With rev-vdW-DF2, we obtain for Rb6Cl2IBr3 (C2, monoclinic) (remark: doubtful: it includes the strain energy of another functional's geometry) a ΔE_mix vs. Immm Rb3ClBr2 and Immm Rb3ClI2 of 3.399 meV per atom.